Calculated properties

- MgF2 (P2/m, No. 10): r²SCAN+rVV10 mass per unit volume 3.09 g/cm^3, signed distance to the hull of all other phases (positive above) 96 meV per atom, atomisation energy per atom 4.97 eV atom⁻¹ [experimental value: MgF2 (P42/mnm): density = 3.2 g/cm³ (polycrystal, hot-pressed), cohesive energy = 1471 kJ/mol (atomization energy of the solid, per formula unit)]